Relaxed structures from a DFT study of interstitial Be at the P core of the 30° Shockley partial in InP (F-43m)

They can include metastable forms and reference structures, such as a clean host or a free molecule. Learned potentials proposed many of the starting structures, and made any amorphous part.

The defect in the dipole's cell (BeIn288P288, charge -1, net moment 1 μB), relaxed in r2SCAN:
577
Lattice="22.3452 -20.4671 0.9988 21.172 20.4671 -0.9253 0 0 16.707" pbc="T T T"
P 13.007 9.782 -0.4
In 15.434 10.624 -0.273
In 29.919 10.664 -0.334
P 17.899 6.383 -0.226
P 25.151 6.377 -0.19
In 20.315 7.226 -0.188
In 27.553 7.233 -0.248
P 20.291 9.783 -0.203
P 27.524 9.784 -0.25
In 22.705 10.635 -0.196
P 15.463 13.19 -0.25
P 22.712 13.191 -0.154
In 17.89 14.036 -0.169
In 25.124 14.052 -0.185
In 25.22 3.825 -0.129
P 17.953 16.595 -0.076
P 25.164 16.605 -0.097
In 22.957 0.414 0.018
In 20.38 17.463 -0.046
P 13.396 -0.45 0.062
In 13.501 -3.01 0.246
In 27.991 -2.989 0.243
Be 9.984 -0.68 0.272
P 30.528 -7.236 0.399
P 32.97 -3.751 0.38
In 11.166 -6.48 0.456
In 32.946 -6.338 0.491
P 11.143 -3.948 0.457
P 8.742 -7.266 0.634
In 6.399 -2.98 0.787
In 35.411 -2.949 0.846
P 6.549 -0.429 1.035
In 4.166 0.421 1.025
P 42.907 -0.445 1.115
In 40.53 0.429 1.165
P 35.621 -0.406 1.267
P 4.422 2.979 1.274
In 6.882 3.782 1.391
In 35.943 3.902 1.518
P 6.932 6.357 1.46
P 35.974 6.445 1.558
In 9.367 7.184 1.63
P 11.893 2.914 1.748
P 33.534 3.136 1.709
In 31.146 7.294 1.706
P 31.136 9.831 1.734
In 11.794 10.659 1.67
In 14.304 3.815 1.85
P 14.248 6.378 1.769
P 28.765 6.389 1.835
P 16.656 9.785 1.825
In 26.317 10.633 1.847
P 19.198 2.977 1.95
In 28.816 3.835 1.899
P 21.534 6.378 1.906
In 16.67 7.224 1.852
In 23.941 7.227 1.899
P 23.91 9.78 1.889
In 19.077 10.631 1.884
P 19.094 13.19 1.921
P 26.31 13.181 1.89
In 21.512 14.045 1.942
P 31.284 -0.458 2.027
P 26.427 2.968 1.965
In 21.603 3.823 1.969
P 21.564 16.601 2.034
In 23.982 17.473 2.013
P 16.983 -0.432 2.108
P 24.178 -0.446 2.113
In 19.367 0.425 2.097
In 26.57 0.415 2.083
In 12.27 0.407 2.205
P 19.522 -17.481 2.3
In 21.938 -16.619 2.266
P 22.006 -14.06 2.344
P 19.585 -7.236 2.347
In 21.995 -6.394 2.337
P 14.713 -3.852 2.334
P 21.929 -3.838 2.257
In 17.1 -2.985 2.261
In 24.34 -2.998 2.272
P 9.959 -0.64 2.273
In 33.525 0.667 2.27
In 17.209 -13.184 2.396
In 24.428 -13.214 2.363
P 24.447 -10.653 2.381
P 17.205 -10.634 2.42
In 19.614 -9.79 2.374
In 26.872 -9.822 2.442
P 26.858 -7.257 2.395
In 14.759 -6.402 2.409
P 29.232 -3.844 2.363
In 31.653 -2.975 2.411
In 12.385 -9.831 2.529
P 12.374 -7.296 2.534
In 29.278 -6.407 2.468
P 31.728 -10.699 2.57
P 34.161 -7.228 2.605
In 9.975 -3.157 2.613
In 7.54 -6.427 2.747
In 36.596 -6.411 2.828
P 7.548 -3.89 2.847
P 36.653 -3.847 2.916
In 39.103 -3.018 3.02
P 2.946 -0.437 3.091
P 39.353 -0.466 3.243
In 0.57 0.433 3.152
In 7.812 0.365 3.248
In 36.982 0.387 3.334
P 8.139 2.92 3.481
P 37.104 2.962 3.567
P 10.588 6.304 3.739
In 34.778 7.289 3.661
In 10.603 3.709 3.798
In 32.363 4.003 3.813
P 32.349 6.523 3.8
In 13.001 7.206 3.84
P 13.008 9.784 3.776
In 29.926 10.657 3.84
In 27.556 7.24 3.926
P 27.526 9.788 3.927
In 15.432 10.631 3.904
P 15.457 13.198 3.929
P 15.558 2.976 3.966
P 30.03 2.974 3.976
In 17.968 3.828 4.023
In 25.216 3.824 4.047
P 17.902 6.385 3.951
P 25.155 6.377 3.986
In 20.316 7.227 3.989
P 20.292 9.783 3.973
In 22.706 10.635 3.981
P 22.713 13.189 4.021
In 17.885 14.038 4.013
In 25.124 14.052 3.992
In 30.104 0.403 4.132
P 22.819 2.968 4.068
P 17.944 16.598 4.114
P 25.166 16.601 4.077
In 20.371 17.465 4.133
P 27.732 -0.458 4.207
P 20.576 -0.433 4.199
In 15.794 0.428 4.194
In 22.97 0.416 4.192
P 23.132 -17.476 4.348
In 20.711 -2.985 4.335
P 13.438 -0.453 4.291
In 18.328 -16.622 4.399
In 25.569 -16.629 4.369
P 25.635 -14.066 4.45
In 20.804 -13.207 4.437
P 23.21 -7.246 4.434
In 18.373 -6.386 4.435
P 25.566 -3.852 4.38
P 18.311 -3.834 4.357
In 13.509 -3.007 4.425
In 27.981 -3.004 4.426
P 18.392 -14.062 4.472
In 28.074 -13.253 4.548
P 28.096 -10.677 4.539
P 20.816 -10.648 4.461
In 15.999 -9.785 4.515
In 23.232 -9.804 4.465
P 15.971 -7.237 4.497
In 25.629 -6.41 4.469
P 13.597 -10.64 4.612
In 30.519 -9.818 4.64
P 30.529 -7.237 4.575
In 11.171 -6.474 4.639
P 32.981 -3.749 4.555
In 32.948 -6.339 4.667
P 11.17 -3.954 4.675
P 8.75 -7.272 4.812
In 6.397 -2.954 4.967
In 35.443 -2.993 5.011
In 4.186 0.412 5.185
In 33.558 0.661 5.202
P 6.544 -0.433 5.284
P 42.876 -0.441 5.299
P 35.797 -0.473 5.445
In 40.494 0.428 5.369
P 4.431 2.973 5.45
In 6.907 3.737 5.581
P 6.94 6.328 5.64
In 35.961 3.903 5.666
P 35.981 6.444 5.731
In 9.366 7.183 5.802
In 11.793 10.659 5.845
P 9.788 -0.59 5.947
P 11.889 2.898 5.927
P 33.565 3.112 5.863
P 14.248 6.371 5.944
In 31.142 7.304 5.912
P 31.136 9.839 5.921
In 14.287 3.801 6.027
In 28.809 3.841 6.045
P 28.762 6.394 6.01
In 16.666 7.221 6.027
P 16.657 9.783 5.999
In 26.32 10.636 6.024
P 19.2 2.979 6.128
P 26.423 2.968 6.14
In 21.605 3.824 6.148
P 21.535 6.379 6.083
In 23.943 7.228 6.074
P 23.912 9.781 6.066
In 19.077 10.627 6.059
P 19.096 13.185 6.095
P 26.316 13.184 6.065
In 21.512 14.044 6.115
P 31.451 -0.398 6.202
P 21.564 16.599 6.205
In 23.981 17.475 6.178
P 16.99 -0.43 6.296
P 24.162 -0.448 6.302
In 12.067 0.334 6.326
In 19.372 0.427 6.28
In 26.547 0.416 6.286
In 21.931 -16.619 6.441
P 21.927 -3.839 6.437
In 17.1 -2.983 6.442
P 19.513 -17.481 6.478
P 22.004 -14.059 6.519
In 24.426 -13.211 6.535
P 19.584 -7.236 6.527
In 21.994 -6.394 6.516
P 14.715 -3.846 6.522
P 29.255 -3.825 6.538
In 24.337 -2.999 6.452
In 17.213 -13.182 6.571
P 17.206 -10.633 6.597
P 24.449 -10.649 6.555
In 19.614 -9.789 6.551
In 26.875 -9.815 6.612
P 26.866 -7.249 6.568
In 14.759 -6.394 6.591
In 29.288 -6.393 6.643
In 31.675 -2.933 6.582
P 31.728 -10.699 6.745
In 12.385 -9.822 6.717
P 12.375 -7.289 6.72
In 9.94 -2.962 6.735
P 34.159 -7.228 6.783
In 7.546 -6.41 6.917
In 36.593 -6.41 7.015
P 7.558 -3.882 7.017
P 36.64 -3.845 7.119
In 39.083 -2.998 7.204
P 2.936 -0.434 7.247
In 0.57 0.437 7.316
P 39.278 -0.441 7.447
In 8.072 0.301 7.528
In 36.897 0.466 7.576
P 8.155 2.904 7.691
P 37.094 3.014 7.756
In 34.772 7.271 7.838
P 10.593 6.322 7.914
In 10.597 3.731 7.953
In 32.358 3.902 7.965
P 32.36 6.45 7.969
In 13.005 7.212 8.011
P 13.011 9.79 7.952
In 29.922 10.671 8.017
P 15.553 2.976 8.14
P 29.999 2.999 8.144
P 17.9 6.383 8.127
In 27.554 7.236 8.106
P 27.527 9.787 8.104
In 15.436 10.629 8.079
P 15.464 13.193 8.104
In 30.182 0.458 8.247
P 22.822 2.969 8.247
In 17.962 3.825 8.198
In 25.22 3.826 8.225
P 25.152 6.379 8.164
In 20.314 7.226 8.165
P 20.291 9.783 8.15
In 22.705 10.635 8.157
P 22.71 13.189 8.197
In 17.89 14.038 8.184
In 25.122 14.051 8.161
In 15.737 0.424 8.349
P 17.951 16.596 8.277
P 25.152 16.601 8.251
In 20.377 17.464 8.305
P 13.369 -0.443 8.412
P 20.568 -0.435 8.385
P 27.795 -0.44 8.363
In 22.959 0.416 8.379
P 23.131 -17.474 8.519
In 25.567 -16.622 8.529
P 18.309 -3.836 8.539
In 20.708 -2.988 8.516
In 18.333 -16.612 8.58
P 25.634 -14.06 8.622
In 20.807 -13.203 8.613
P 20.82 -10.645 8.637
In 23.236 -9.801 8.64
P 23.216 -7.242 8.61
In 18.37 -6.389 8.615
In 25.634 -6.404 8.642
P 25.576 -3.844 8.554
In 13.482 -2.987 8.597
In 27.992 -2.989 8.596
P 18.394 -14.055 8.65
In 28.073 -13.243 8.704
P 28.095 -10.67 8.709
In 15.995 -9.791 8.694
P 15.968 -7.242 8.676
P 32.97 -3.75 8.733
P 13.594 -10.653 8.792
In 30.519 -9.815 8.813
P 30.528 -7.236 8.751
In 11.153 -6.42 8.796
In 32.947 -6.338 8.843
P 11.124 -3.895 8.789
P 8.747 -7.262 8.984
In 6.386 -2.978 9.124
In 35.412 -2.95 9.199
In 4.138 0.444 9.337
P 6.483 -0.435 9.382
P 42.897 -0.443 9.468
In 40.523 0.429 9.52
P 35.625 -0.407 9.623
P 4.424 2.994 9.62
In 6.895 3.79 9.728
P 6.932 6.366 9.809
In 35.945 3.901 9.874
P 35.977 6.442 9.915
In 9.366 7.195 9.973
In 11.796 10.663 10.021
P 11.89 2.923 10.09
P 33.535 3.136 10.064
P 14.249 6.378 10.119
In 31.148 7.297 10.059
P 31.137 9.835 10.085
P 9.773 -0.551 10.177
In 14.291 3.811 10.2
P 28.766 6.391 10.188
In 16.669 7.224 10.204
P 16.657 9.786 10.178
P 23.91 9.78 10.242
In 19.077 10.632 10.236
In 26.317 10.635 10.198
P 26.311 13.184 10.238
P 19.193 2.976 10.303
P 26.428 2.968 10.319
In 21.6 3.821 10.323
In 28.817 3.837 10.252
P 21.532 6.376 10.26
In 23.94 7.227 10.252
P 19.094 13.191 10.274
In 21.511 14.046 10.292
P 31.287 -0.457 10.382
In 26.573 0.416 10.438
P 21.56 16.603 10.386
In 23.976 17.477 10.352
P 16.953 -0.43 10.458
P 24.181 -0.446 10.471
In 12.067 0.369 10.463
In 19.343 0.423 10.454
In 21.934 -16.617 10.614
P 21.932 -3.84 10.613
In 17.086 -2.982 10.616
In 24.342 -2.998 10.627
In 33.529 0.667 10.621
P 19.52 -17.481 10.652
P 22.006 -14.059 10.695
In 24.427 -13.211 10.709
P 24.447 -10.65 10.732
In 19.616 -9.791 10.728
P 26.859 -7.253 10.744
P 19.588 -7.237 10.703
In 21.998 -6.395 10.692
P 14.697 -3.843 10.689
P 29.234 -3.843 10.716
In 17.211 -13.185 10.75
P 17.207 -10.635 10.774
In 26.872 -9.817 10.784
In 14.752 -6.391 10.764
In 29.28 -6.407 10.82
In 31.654 -2.975 10.765
P 31.729 -10.689 10.922
In 12.378 -9.804 10.883
P 12.358 -7.264 10.877
In 9.913 -2.957 10.862
P 34.163 -7.224 10.959
In 7.542 -6.42 11.087
In 36.598 -6.409 11.182
P 7.55 -3.888 11.18
P 36.655 -3.845 11.271
In 39.105 -3.017 11.375
P 2.936 -0.428 11.423
In 0.56 0.435 11.504
In 7.858 0.385 11.479
P 39.356 -0.466 11.602
In 36.985 0.386 11.691
P 8.116 2.94 11.841
P 37.106 2.96 11.922
In 34.776 7.295 12.012
In 10.578 3.73 12.105
P 10.586 6.32 12.089
P 13.01 9.788 12.129
In 32.363 4.005 12.167
P 32.349 6.525 12.154
In 13.002 7.21 12.186
In 29.927 10.657 12.19
P 15.548 2.974 12.316
P 30.031 2.976 12.329
P 17.897 6.38 12.305
P 25.154 6.377 12.339
In 20.313 7.224 12.342
In 27.555 7.24 12.279
P 20.29 9.781 12.326
P 27.525 9.79 12.279
In 15.434 10.633 12.256
In 22.704 10.633 12.333
P 15.459 13.2 12.283
In 25.121 14.048 12.336
P 22.818 2.967 12.421
In 17.961 3.822 12.376
In 25.215 3.823 12.4
P 22.71 13.189 12.373
In 17.887 14.04 12.366
P 25.151 16.603 12.426
P 20.569 -0.435 12.548
In 15.725 0.422 12.526
In 22.964 0.414 12.544
In 30.106 0.405 12.486
P 17.947 16.599 12.469
In 20.374 17.466 12.488
P 13.341 -0.454 12.566
P 27.735 -0.458 12.561
P 23.126 -17.474 12.698
In 25.559 -16.618 12.704
P 25.569 -3.853 12.734
P 18.307 -3.835 12.708
In 20.708 -2.987 12.688
In 18.33 -16.622 12.753
P 18.395 -14.063 12.826
P 25.631 -14.056 12.8
In 20.807 -13.208 12.791
P 20.819 -10.65 12.815
In 23.235 -9.805 12.818
P 15.969 -7.237 12.846
P 23.213 -7.247 12.788
In 18.372 -6.387 12.788
In 25.631 -6.411 12.822
In 13.487 -3 12.777
In 27.983 -3.004 12.78
In 28.064 -13.224 12.878
P 28.092 -10.656 12.886
In 15.999 -9.785 12.867
P 30.53 -7.233 12.929
P 11.108 -3.882 12.933
P 32.982 -3.747 12.909
P 13.595 -10.632 12.958
In 30.521 -9.812 12.992
In 11.144 -6.426 12.968
In 32.949 -6.337 13.02
P 8.741 -7.27 13.159
In 6.389 -3.006 13.288
In 35.444 -2.992 13.365
P 6.505 -0.444 13.477
In 4.141 0.445 13.51
In 33.558 0.662 13.56
P 42.887 -0.44 13.662
In 40.502 0.428 13.729
P 35.797 -0.473 13.8
P 4.42 2.994 13.796
In 6.873 3.829 13.888
In 35.962 3.904 14.019
P 6.926 6.391 13.982
P 35.981 6.445 14.08
P 33.566 3.113 14.216
In 9.368 7.192 14.154
In 11.795 10.661 14.199
P 11.878 2.937 14.26
P 14.245 6.379 14.297
In 31.142 7.306 14.265
P 31.134 9.842 14.274
In 14.3 3.816 14.377
In 28.809 3.842 14.398
P 21.532 6.375 14.436
P 28.762 6.395 14.363
In 16.668 7.223 14.381
In 23.94 7.224 14.427
P 16.656 9.784 14.353
P 23.906 9.777 14.419
In 19.078 10.628 14.413
In 26.314 10.627 14.377
P 19.098 13.187 14.45
P 26.299 13.175 14.417
P 19.195 2.975 14.48
P 26.422 2.968 14.493
In 21.602 3.82 14.501
In 21.515 14.046 14.47
In 23.988 17.476 14.537
P 16.961 -0.432 14.623
P 31.451 -0.398 14.556
In 19.353 0.422 14.621
In 26.546 0.416 14.637
P 21.571 16.602 14.561
P 24.161 -0.45 14.651
In 12.196 0.426 14.652
P 19.515 -17.481 14.833
In 21.933 -16.619 14.795
P 21.928 -3.841 14.788
In 17.093 -2.984 14.788
In 24.337 -3.001 14.804
P 22.006 -14.06 14.875
In 17.214 -13.183 14.923
In 24.427 -13.211 14.891
P 17.207 -10.634 14.948
P 24.45 -10.649 14.911
In 19.616 -9.791 14.904
P 19.585 -7.237 14.878
P 26.867 -7.247 14.924
In 14.755 -6.4 14.938
In 21.995 -6.396 14.869
P 14.703 -3.849 14.862
P 29.255 -3.825 14.892
In 31.676 -2.933 14.936
In 26.874 -9.812 14.968
P 12.36 -7.269 15.045
In 29.289 -6.393 14.998
P 9.882 -0.608 14.985
P 31.729 -10.693 15.101
In 12.379 -9.81 15.056
P 34.161 -7.226 15.137
In 9.926 -3.169 15.07
In 7.53 -6.447 15.267
In 36.595 -6.409 15.369
P 7.519 -3.908 15.363
P 36.641 -3.844 15.473
In 39.085 -2.998 15.559
P 2.977 -0.431 15.611
In 7.608 0.46 15.599
In 0.594 0.432 15.677
P 39.279 -0.441 15.802
In 36.898 0.468 15.93
P 8.098 2.958 15.992
P 37.095 3.015 16.109
In 34.77 7.272 16.184
In 10.587 3.708 16.308
In 32.357 3.903 16.318
P 10.581 6.302 16.27
P 32.359 6.45 16.321
In 12.998 7.203 16.368
P 15.553 2.972 16.493
P 29.998 2.999 16.497
In 30.18 0.458 16.6
P 22.821 2.967 16.599
In 17.965 3.825 16.552
P 20.564 -0.437 16.724
P 27.793 -0.44 16.716
In 15.776 0.421 16.712
P 23.132 -17.476 16.875
In 18.335 -16.612 16.935
In 25.564 -16.624 16.892
P 18.306 -3.837 16.883
P 25.576 -3.846 16.908
In 20.707 -2.989 16.864
P 18.395 -14.055 17.004
P 25.633 -14.063 16.98
In 20.807 -13.204 16.969
P 20.82 -10.646 16.992
In 15.995 -9.795 17.043
In 23.236 -9.802 16.996
P 15.967 -7.245 17.022
P 23.216 -7.243 16.964
In 18.369 -6.391 16.963
In 25.635 -6.406 16.999
In 28.066 -13.234 17.072
P 13.591 -10.651 17.131
P 28.093 -10.664 17.068
In 30.519 -9.815 17.171
